Pd8AsTe2 [C2/m, #12] by r2SCAN → optical absorption per unit volume of a small spherical particle in water between 400 and 700 nm 18 μm²/μm³, optical absorption per unit volume of a small spherical particle in water between 700 and 1350 nm 5.4 μm²/μm³
CuScSe2 [P3m1, #156] by r2SCAN → theoretical E_g (direct) 1.42 eV
RbPdTeO6 [P312, #149] by r2SCAN → nearest-neighbour bond length d(Te–O) 1.94 Å, nearest-neighbour bond length d(Pd–O) 1.98 Å, nearest-neighbour bond length d(Rb–O) 2.89 Å
Sc6FeIn2 [P-62m] by r2SCAN → D(E_F) 0.60 per eV per atom
KMgAlF6 [Imma] by r2SCAN → heat of formation -3.71 eV/atom
RbPaF6 [Cmme, #67] by r2SCAN+rVV10 → hole density-of-states effective mass 7.9 m₀, VB effective density of states at 300 K 5.6e+20 cm⁻³, valence-band separation E_v1 − E_v2 0.00 eV
BaAc2MnS5 [I4/mcm, #140] by r2SCAN+rVV10 → Néel transition temperature 60 K, mean-field critical temperature 88 K, paramagnetic Curie–Weiss temperature -88 K, magnon bandwidth 9.1 meV, speed of the fastest magnons 7.1 km s⁻¹, magnon velocity (minimum) 3.8 km s⁻¹
GaCr5S8 [Cm] by r2SCAN → effective hole mass along a direction tilted 8° from the c axis 1.9 m₀, effective hole mass parallel to b 2.6 m₀, m_h at 8° to the (100) plane normal 3.0 m₀
FrKMnCl4 [P21/m, #11] by r2SCAN+U+rVV10 → effective hole mass parallel to b 0.74 m₀, hole mass along the a-axis 15 m₀
Zr2Pd2Ga3 [C2/m, #12] by r2SCAN → interband ε_2 at 0.5 eV 45, interband ε_2 at 0.75 eV 36, interband ε_2 at 1 eV 34, interband ε_2 at 1.25 eV 32, interband ε_2 at 1.5 eV 31, interband ε_2 at 2 eV 26
K5HF4 [R-3m, #166] by r2SCAN → nearest-neighbour bond length d(K–F) 2.67 Å, nearest-neighbour bond length d(K–H) 2.76 Å
Li3AgNp2S6 [C2/m, #12], 237Np Mössbauer spectrum by r2SCAN → Np IS vs. NpAl2 -2 mm/s